Task: estimate the B2GP-PLYP-D3(BJ)//ωB97X-D3(BJ) result for gaseous WHCl (name: chlorohydridotungsten) (remark: not checked against measurements).
Answer: vertical IE 8.30 eV, adiabatic ionisation energy 8.11 eV, E(neutral) − E(anion) with both at the neutral equilibrium geometry 0.88 eV, adiabatic EA 1.33 eV and negative-ion vertical detachment energy 1.91 eV

Task: estimate the B3LYP-D4/C-PCM with no outer waters result for [Co(NH₃)₂(H₂O)₄]³⁺(aq) (S = 0 state in an octahedral environment).
Answer: Co–N distance to coordinated ammonia 1.921 Å, shortest cobalt–water bond length 1.928 Å and length of the longest cobalt–water bond 1.967 Å